First-principles data

r²SCAN predicts that LiPt2CdH (P4/mmm) has an electric field gradient (EFG) V_zz at lithium nuclei of -0.05 ×10²¹ V/m², a Li quadrupolar asymmetry parameter η_Q of 0.00, a Li quadrupolar coupling magnitude of 0.046 MHz, a highest ν_NQR(Li) of 0.023 MHz, an electric field gradient (EFG) V_zz at cadmium nuclei of -9.74 ×10²¹ V/m² and a Cd quadrupolar asymmetry parameter η_Q of 0.00.
r²SCAN predicts that Ca2Pt4CuGe3 (calcium platinum copper germanide) (P-4m2, #115) has a CIE 1976 lightness of 79, a CIE a* of 0.00, a colour coordinate b* of 10 and a CIELAB chroma C* of 10.
HSE06 gives C9H13ClCuN2O3 (P21, #4) a calculated electronic band gap of 3.9 eV.
HSE06 predicts that Nd3CuSnSe7 (neodymium copper tin selenide) (P63, #173) (remark: 4f levels left out) has a calculated minimum direct band gap of 2.16 eV, a calculated fundamental gap including spin–orbit effects of 2.07 eV and a calculated minimum direct band gap with spin-orbit coupling of 2.09 eV.
r²SCAN gives CdZnO2 (Cm) a modulus of elasticity in shear of 34.7 GPa, a modulus of elasticity of 95.8 GPa, a Poisson's ratio of 0.38, a mass per unit volume of 6.70 g/cm3, a B of 131 GPa and a Ranganathan–Ostoja-Starzewski anisotropy index of 0.87.
r²SCAN predicts that Ca2HfS4 (calcium hafnium sulfide) (Pbam, #55) has a 5d orbital population per Hf atom (occupied states) of 2.5, a 3p orbital population per S atom (occupied states) of 5.1 and a band center ε_3p − E_VBM of occupied S states of -2.11 eV.
r2SCAN+U+rVV10 gives Cs3WBr8 (Cmc21) a magnetic moment at the W site of 1.34 Bohr magnetons.
r²SCAN gives the La-Ag-In compound La2Ag3In (Fmmm, #69) an unscreened plasma frequency of 3.40 eV, a Fermi velocity v_F (rms) of 3.87 ×10⁵ m/s, a ρ_0λ product of 18.1 ×10⁻¹⁶ Ω m², a lowest plasma frequency ω_p of 3.30 eV, an ω_p,max of 3.48 eV and a best-axis ρλ of 17.6 ×10⁻¹⁶ Ω m².
r²SCAN gives Sc6CO5 (C2/m, #12) a modulus of elasticity in shear of 127 GPa, a modulus of elasticity of 309 GPa, a Poisson's ratio of 0.22, a mass per unit volume of 4.44 g/cm3, a B of 184 GPa and a Ranganathan–Ostoja-Starzewski anisotropy index of 0.09.
r²SCAN gives MoPd12Sn3 (P4/mmm) a magnetic moment at the Mo site of 1.09 Bohr magnetons.
r²SCAN predicts that RaGeF6 (R-3, #148) has a ⟨V_Bader⟩(Ra) of 26.5 Å³, a ⟨V_Bader⟩(Ge) of 5.4 Å³ and a ⟨V_Bader⟩(F) of 13.9 Å³.
HSE06 predicts that ThPd2Si2 (thorium palladium silicide) (I4/mmm, #139) has a calculated electronic band gap of 0.0 eV.
r²SCAN predicts that Ca4N2S (Cmcm, #63) has a hydrostatic pressure coefficient of the energy gap of 13.1 meV/GPa, a calculated V(dE_g/dV) of -0.93 eV, a calculated change in the smallest direct energy gap per unit volumetric strain of -1.38 eV and a B of 71.5 GPa.
r²SCAN gives HfPt5 (Cmmm) an unscreened plasma frequency of 4.65 eV, a Fermi velocity v_F (rms) of 4.57 ×10⁵ m/s, a ρ_0λ product of 11.4 ×10⁻¹⁶ Ω m², a lowest plasma frequency ω_p of 3.95 eV, an ω_p,max of 5.09 eV and a best-axis ρλ of 9.48 ×10⁻¹⁶ Ω m².
r²SCAN gives Y5Ge3S (P63/mcm, #193) an unscreened plasma frequency of 1.61 eV, a Fermi velocity v_F (rms) of 2.30 ×10⁵ m/s, a ρ_0λ product of 47.6 ×10⁻¹⁶ Ω m², a lowest plasma frequency ω_p of 1.54 eV, an ω_p,max of 1.73 eV and a best-axis ρλ of 39.3 ×10⁻¹⁶ Ω m².
r²SCAN predicts that the Sr-Ir compound SrIr3 (R-3m, #166) has an ε″ (interband, 3 eV) of 17 and an ε″ (interband, 5 eV) of 7.2.
r2SCAN+U+rVV10 predicts that Hg2MnCl6 (C2/m) has a formation energy of -1.0 eV atom⁻¹.
r²SCAN gives the Sr-Mg compound Sr3Mg2 (P4/mbm, #127) a ⟨V_Bader⟩(Sr) of 31.4 Å³ and a ⟨V_Bader⟩(Mg) of 59.6 Å³.
r2SCAN+rVV10 gives La8P3Te4S (R-3m, #166) a maximum ρλ over the transport axes of 46.9 ×10⁻¹⁶ Ω m².
HSE06 predicts that C5H3N3 (P212121, #19) has a calculated electronic band gap of 4.7 eV.
r²SCAN predicts that the Mg-In-Sn compound MgIn2Sn3 (Cmmm, #65) has a formation energy of 0.1 eV atom⁻¹.
r²SCAN predicts that Sc6Rh5Ge (scandium rhodium germanide) (Immm, #71) has a 4p orbital population per Ge atom (occupied states) of 3.2 and an occupied Ge 4p band center relative to the Fermi level of -3.16 eV.
r2SCAN+U predicts that Mn2CrO4 (manganese chromium oxide) (P-1, #2) has a CBM effective mass of 2.30 m_0.
r²SCAN gives LiBi3O4Br2 (Amm2, #38) a ⟨V_Bader⟩(Li) of 3.8 Å³, a ⟨V_Bader⟩(Bi) of 19.8 Å³, a ⟨V_Bader⟩(O) of 14.4 Å³ and a ⟨V_Bader⟩(Br) of 35.2 Å³.